compound	case	functional	remark	result
the reaction MoH* → Mo* + H* on Si-terminated Mo5Si3(110)	-	r2SCAN+rVV10//rev-vdW-DF2	this method puts whole depositions too far uphill	reaction energy (each species adsorbed separately) 0.06 eV
clean (100)-oriented TiN surface	reaction [CH3O]* + Ru(PhEt)(Et-chd) → [CH3O]Ru(PhEt)* + Et-chd (Ru(PhEt)(Et-chd) = (1-ethyl-1,4-cyclohexadiene)(ethylbenzene)ruthenium) at a full inhibitor layer of trimethoxy(propyl)silane (bound by Si(nPr)(OMe)3 → SiC5H13O2* + CH3O*; 1.7 per nm²), 1.78 nm² supercell	optB88-vdW//r2SCAN+rVV10	not checked against measurements; a spectator ligand has slipped on or left its metal; the separated products may be too high	reaction energy (from the separated reactants to the separated products) 0.66 eV
amorphous Al2O3 with 7.2 OH per nm²	reaction Ru(tmm)(CO)3 → Ru(tmm)(CO)2* + CO (Ru(tmm)(CO)3 = tricarbonyl(trimethylenemethane)ruthenium) at a full inhibitor layer of acetylacetone (enol) (bound by Hacac + OH* → C5H7O2* + H2O; 3.6 per nm²), 1.11 nm² cell	rev-vdW-DF2//r2SCAN+rVV10	not checked against measurements; a surface atom is drawn up, over an unknown barrier; one patch of a glass that a learned potential made; the slab has a lower form	reaction energy (from the separated reactants to the adsorbed products) 1.75 eV; reaction energy (from the separated reactants to the separated products) 1.77 eV
breakdown of SiH3SiH2 already adsorbed on Co/Si-terminated CoSi(100) into SiH3* and SiH2*	-	optB88-vdW//rev-vdW-DF2	not checked against measurements	reaction energy (each species adsorbed separately) 0.35 eV